## HoSeO₃F (space group #14)
r2SCAN shifted to the HSE06 gap results
refractive index at long wavelengths: 1.85
electronic permittivity: 3.42
refractive index at 589 nm: 1.88
birefringence at long wavelengths: 0.155
birefringence at 589 nm: 0.164
Abbe number: 45

## C12H8Cl5NO (space group P-1)
r2SCAN+rVV10 shifted to the HSE06 gap results
refractive index at long wavelengths: 1.83
electronic permittivity: 3.33
refractive index at 589 nm: 1.87
birefringence at long wavelengths: 0.302
birefringence at 589 nm: 0.341
Abbe number: 22

## NbDyEu₂O₆ (space group #87)
r2SCAN shifted to the HSE06 gap results
refractive index at long wavelengths: 2.35
electronic permittivity: 5.54
refractive index at 589 nm: 2.88
birefringence at long wavelengths: 0.078
birefringence at 589 nm: 0.118
onset of direct absorption at 1 per μm: 1.83 eV

## TaUPbS₆ (space group #163)
r2SCAN+rVV10 shifted to the HSE06 gap results
refractive index at long wavelengths: 3.16
electronic permittivity: 9.99
refractive index at 589 nm: 4.16
birefringence at long wavelengths: 0.094
birefringence at 589 nm: 0.201
onset of direct absorption at 1 per μm: 1.42 eV